At the DFT (r2SCAN) level, a Zn atom (bonded to 4 O; 3.26 Å from the defect) at an O vacancy holding one H (charge -1; as H on metal; the missing O was bonded to 2 Ga and 1 Zn; nearest metals Ga at 1.6 Å, Zn at 1.7 Å, Ga at 2.1 Å, Ga at 3.1 Å and Zn at 3.5 Å) in amorphous InGaZnO4 (cooled at 3 K/ps) (remark: such values missed their lab check; a learned potential made the glass; it may ionize in a larger cell; metals trap two of the electrons, and in HSE06 such forms are almost never as stable as charge +1) shows a C_Q(⁶⁷Zn) of -19.0 MHz and an asymmetry parameter η of the electric field gradient tensor of 0.66.